{"compound": "solid Ga2(C8H5F3NO)2(OtBu)4 (C8H5F3NO has SMILES [O-]C(=Cc1ccccn1)C(F)(F)F)", "system": "molecular solid, P21/c, 4 f.u. per primitive cell, assumed isostructural with the aluminum analogue", "method": "rev-vdW-DF2", "d_avg(Ga–O) [Å]": 1.929, "d_avg(Ga–N) [Å]": 2.121, "shortest H···H contact between neighboring molecules [Å]": 2.14, "closest intermolecular C···H contact [Å]": 2.73, "shortest C···C contact between neighboring molecules [Å]": 3.38}